{"compound": "Ta-Ir-Zn compound TaIr2Zn", "space_group": "Pmmm, #47", "method": "r²SCAN", "⟨V_Bader⟩(Ta) [Å3]": 11.9, "⟨V_Bader⟩(Ir) [Å3]": 18.5, "⟨V_Bader⟩(Zn) [Å3]": 10.5}
{"compound": "lutetium magnesium chromium oxide (Lu2MgCrO6)", "space_group": "P-1, #2", "method": "r²SCAN+U", "⟨V_Bader⟩(Lu) [Å3]": 12.1, "⟨V_Bader⟩(Mg) [Å3]": 4.3, "⟨V_Bader⟩(Cr) [Å3]": 6.5, "⟨V_Bader⟩(O) [Å3]": 12.2}
{"compound": "thallium lanthanum oxide (TlLaO)", "space_group": "P4/nmm, #129", "method": "r²SCAN", "⟨V_Bader⟩(Tl) [Å3]": 36.4, "⟨V_Bader⟩(La) [Å3]": 21.5, "⟨V_Bader⟩(O) [Å3]": 14.0}
{"compound": "sodium radium hydride (NaRaH3)", "space_group": "Pm-3m, #221", "method": "r²SCAN", "⟨V_Bader⟩(Na) [Å3]": 8.3, "⟨V_Bader⟩(Ra) [Å3]": 32.1, "⟨V_Bader⟩(H) [Å3]": 13.7}
{"compound": "iron aluminum oxide (FeAlO3)", "space_group": "Pna21, #33", "method": "r²SCAN+U", "⟨V_Bader⟩(Fe) [Å3]": 7.7, "⟨V_Bader⟩(Al) [Å3]": 3.4, "⟨V_Bader⟩(O) [Å3]": 12.8}
{"compound": "Ag-Sn compound Ag3Sn4", "space_group": "C2/m, #12", "method": "r²SCAN", "⟨V_Bader⟩(Ag) [Å3]": 19.9, "⟨V_Bader⟩(Sn) [Å3]": 26.1}
{"compound": "KPI3", "space_group": "P-1", "method": "r²SCAN+rVV10", "⟨V_Bader⟩(K) [Å3]": 23.0, "⟨V_Bader⟩(P) [Å3]": 22.6, "⟨V_Bader⟩(I) [Å3]": 51.1}
{"compound": "GdAgSe2", "space_group": "I41md", "method": "r²SCAN+rVV10", "⟨V_Bader⟩(Ag) [Å3]": 20.9, "⟨V_Bader⟩(Gd) [Å3]": 17.1, "⟨V_Bader⟩(Se) [Å3]": 30.2}
{"compound": "K4NpO2(SO4)2Cl", "space_group": "P2/c", "method": "r²SCAN+U", "⟨V_Bader⟩(K) [Å3]": 20.6, "⟨V_Bader⟩(Np) [Å3]": 15.8, "⟨V_Bader⟩(S) [Å3]": 3.5, "⟨V_Bader⟩(Cl) [Å3]": 40.4, "⟨V_Bader⟩(O) [Å3]": 16.9}
{"compound": "C20H22N2O10", "space_group": "P-1, #2", "method": "r²SCAN+rVV10", "⟨V_Bader⟩(C) [Å3]": 8.7, "⟨V_Bader⟩(H) [Å3]": 4.0, "⟨V_Bader⟩(O) [Å3]": 17.2, "⟨V_Bader⟩(N) [Å3]": 13.5}
{"compound": "La-Y-Sc compound LaYSc4", "space_group": "Cmcm, #63", "method": "r²SCAN", "⟨V_Bader⟩(La) [Å3]": 34.8, "⟨V_Bader⟩(Y) [Å3]": 24.5, "⟨V_Bader⟩(Sc) [Å3]": 27.2}
{"compound": "K3SmSi2O7", "space_group": "P63/mcm", "method": "r²SCAN", "⟨V_Bader⟩(K) [Å3]": 20.0, "⟨V_Bader⟩(Sm) [Å3]": 15.6, "⟨V_Bader⟩(Si) [Å3]": 2.8, "⟨V_Bader⟩(O) [Å3]": 17.5}
{"compound": "Tb-Ni-Sn compound Tb2Ni2Sn", "space_group": "P4/mbm, #127", "method": "r²SCAN", "⟨V_Bader⟩(Tb) [Å3]": 17.0, "⟨V_Bader⟩(Ni) [Å3]": 18.4, "⟨V_Bader⟩(Sn) [Å3]": 27.9}
{"compound": "NbWMo", "space_group": "C2/m", "method": "r²SCAN", "⟨V_Bader⟩(Nb) [Å3]": 14.4, "⟨V_Bader⟩(W) [Å3]": 18.3, "⟨V_Bader⟩(Mo) [Å3]": 16.5}
{"compound": "platinum gold tin germanide (PtAu2Sn2Ge2)", "space_group": "C2/m, #12", "method": "r²SCAN", "⟨V_Bader⟩(Pt) [Å3]": 22.2, "⟨V_Bader⟩(Au) [Å3]": 23.3, "⟨V_Bader⟩(Sn) [Å3]": 20.1, "⟨V_Bader⟩(Ge) [Å3]": 17.9}
{"compound": "Nb-Pd-Al compound Nb2PdAl3", "space_group": "P63/mmc, #194", "method": "r²SCAN", "⟨V_Bader⟩(Nb) [Å3]": 17.4, "⟨V_Bader⟩(Pd) [Å3]": 25.6, "⟨V_Bader⟩(Al) [Å3]": 11.1}
{"compound": "PuRh3C", "space_group": "Pm-3m", "method": "r²SCAN", "⟨V_Bader⟩(Pu) [Å3]": 17.9, "⟨V_Bader⟩(Rh) [Å3]": 15.9, "⟨V_Bader⟩(C) [Å3]": 7.9}
{"compound": "Ni3Cu", "space_group": "Pmmn", "method": "r²SCAN", "⟨V_Bader⟩(Ni) [Å3]": 10.8, "⟨V_Bader⟩(Cu) [Å3]": 10.6}
{"compound": "Zr-Ni-Zn compound Zr3Ni2Zn9", "space_group": "Immm, #71", "method": "r²SCAN", "⟨V_Bader⟩(Zr) [Å3]": 15.2, "⟨V_Bader⟩(Ni) [Å3]": 14.1, "⟨V_Bader⟩(Zn) [Å3]": 15.4}
{"compound": "Zr-Ti-Rh compound Zr3TiRh2", "space_group": "P4/mmm, #123", "method": "r²SCAN", "⟨V_Bader⟩(Zr) [Å3]": 16.3, "⟨V_Bader⟩(Ti) [Å3]": 16.8, "⟨V_Bader⟩(Rh) [Å3]": 22.7}
{"compound": "Sr2PdTiO6", "space_group": "P21/c", "method": "r²SCAN", "⟨V_Bader⟩(Sr) [Å3]": 15.3, "⟨V_Bader⟩(Pd) [Å3]": 10.4, "⟨V_Bader⟩(Ti) [Å3]": 6.7, "⟨V_Bader⟩(O) [Å3]": 12.0}
{"compound": "cesium thallium tin bromide (CsTlSnBr6)", "space_group": "P312, #149", "method": "r²SCAN+rVV10", "⟨V_Bader⟩(Cs) [Å3]": 40.1, "⟨V_Bader⟩(Tl) [Å3]": 34.1, "⟨V_Bader⟩(Sn) [Å3]": 14.6, "⟨V_Bader⟩(Br) [Å3]": 41.0}
{"compound": "Ca-In-Sn compound Ca2InSn", "space_group": "Fm-3m, #225", "method": "r²SCAN", "⟨V_Bader⟩(Ca) [Å3]": 15.4, "⟨V_Bader⟩(In) [Å3]": 38.8, "⟨V_Bader⟩(Sn) [Å3]": 43.9}
{"compound": "lead oxide (PbO2)", "space_group": "I4/m, #87", "method": "r²SCAN", "⟨V_Bader⟩(Pb) [Å3]": 14.5, "⟨V_Bader⟩(O) [Å3]": 15.7}